DFT results

harmonic transition-state theory on optB88-vdW//rev-vdW-DF2 predicts that the reaction chain-C6* → 2 CCC* on Si-terminated tetragonal MoSi2(112) (chain-C6: a chain of bare carbon atoms) (remark: the same calculation in rev-vdW-DF2 missed its lab check on barriers) has a log10 of the forward rate constant in s⁻¹ (200 °C) of -13.2, a log10 of the forward rate constant in s⁻¹ (300 °C) of -8.5 and a log10 of the forward rate constant in s⁻¹ (400 °C) of -5.1.

PBEsol ΔSCF on r2SCAN+rVV10 geometries gives a surface N atom (bonded to 6 Ti; 2.3 Å below the surface's top heavy atom; one of 12 alike) of (111) face of TiN with NH filling all positions of the missing next nitrogen layer (remark: its lab check passed, but had no case like this; an idealized termination) a core-level N 1s binding energy (from the Fermi level, calibrated to one measured line) of 397.33 eV and a core-level N 1s binding-energy shift (relative to the substrate's own line) of -0.11 eV.

B3LYP-D4/C-PCM with no outer waters gives the [PdCl(H₂O)₃]⁺ cation in water (SP-4 geometry, singlet spin state) a bond length from Pd to Cl of 2.281 Å, a shortest bond length from Pd to water of 2.046 Å and a longest bond length from Pd to water of 2.102 Å.

PBEsol predicts that polar orthorhombic (Pca21) HfO₂ with Mg on 3.12% of the cation sites and compensating vacancies on 1.56% of the O sites (in-plane lattice fixed to the polar phase's (001) plane at -3% biaxial strain, most stable orientation of this phase, one Hf₃₁MgO₆₃ special quasirandom structure) (remark: not checked against measurements) has a shortest edge of the pseudocubic cell of 4.865 Å, a middle edge of the pseudocubic cell of 5.064 Å and a longest edge of the pseudocubic cell of 5.281 Å.